Computed values

amorphous InGaZnO4 with 6.9 OH per nm², surface In atom (bonded to 5 O; 4.1 Å below the adsorbate-free surface's top heavy atom; one of 2 alike) beside the adsorbed product of the step O-H* + O-Mg(C5H5)* → (O)2Mg* + CpH (earlier: MgCp2 binds at O-H and loses Cp as CpH), coverage 0.86 per nm² by PBEsol ΔSCF on r2SCAN+rVV10 geometries (remark: its lab check passed, but had no case like this; one small patch, and a learned potential made the glass; the surface is metastable, as it has a lower form; its calibration, in a metal, may not carry over; the product may have lower forms) -> In 3d5/2 binding energy (referenced to the vacuum level of the adsorbate-free surface, calibrated to one measured line) 448.81 eV